Calculations on a Cl atom (bonded to Al of the surface) of reacted SiHCl3 (split into Cl2HSi (on Al) and Cl (on Al)) on bare Al(111) (coverage 0.91 per nm²) with r2SCAN ΔSCF on r2SCAN+rVV10 geometries (remark: its lab check passed, but had no case like this; other products may be lower) yield a core-level Cl 2p3/2 binding energy (from the Fermi level, calibrated to one measured line) of 198.15 eV.